According to LDA, a neutral missing Ir atom (v_{Ir}) (site 1 of 3) in Ir5WTi6 [Cmmm, #65] (36-atom cell, from the pure elements) (remark: doubtful: it includes the strain energy of another functional's geometry) has an E_f of 2.61 eV. According to MACE-MPA-0 (machine-learned potential), a neutral In interstitial (In_{i}) in AlGa2In4P7 [Cm, #8] (42-atom cell, from the pure elements) has an E_f of 2.77 eV. At the LDA level, a neutral missing Ge atom (v_{Ge}) (site 1 of 5) in Sn3Ge5Se5Te3 [Pm, #6] (32-atom cell, from the pure elements) (remark: doubtful: it includes the strain energy of another functional's geometry) shows an E_f of 1.04 eV. At the GGA-PBEsol level, a neutral C interstitial in SrAg2Zn [R-3m] (32-atom cell, from the pure elements) (remark: doubtful) shows an E_f of 2.85 eV. At the GGA-PBEsol level, a neutral Sn-on-Rh antisite defect (Sn_{Rh}) (site 1 of 3) in Sn3AgRh4Sr2 [P-4m2, #115] (30-atom cell, from the pure elements) shows an E_f of 1.40 eV. According to LDA, a neutral H interstitial in NbW5Mo2 [C2/m] (24-atom cell, from the pure elements) (remark: doubtful: it includes the strain energy of another functional's geometry) has an E_f of 0.01 eV. At the HSE06 level, a neutral missing Cd atom (v_{Cd}) in Sn2CdPbTe4 [P2/m, #10] (32-atom cell, from the pure elements) (remark: doubtful: it includes the strain energy of another functional's geometry) shows an E_f of 1.22 eV. At the r²SCAN level, a neutral missing Mn atom (v_{Mn}) in AlMn3Sc2 [R-3m, #166] (24-atom cell, from the pure elements) shows an E_f of 1.89 eV. At the r2SCAN+rVV10 level, neutral O at an interstitial site (O_{i}) in hexagonal LaBr3 (24-atom cell, Br-rich) (remark: doubtful: it includes the strain energy of another functional's geometry) shows an E_f of 0.19 eV. At the r²SCAN level, a neutral Si vacancy (next to 3 C) in Si4C3Ge [Pmc21] (32-atom cell, from the pure elements) shows an E_f of 3.68 eV. According to HSE06, a neutral O vacancy in a sheet of CaOCl (24-atom cell, from the pure elements) has an E_f of 0.71 eV. According to GGA-PBEsol, a neutral Hf vacancy in Y2HfRh2 [P4/mbm] (30-atom cell, from the pure elements) has an E_f of 1.93 eV.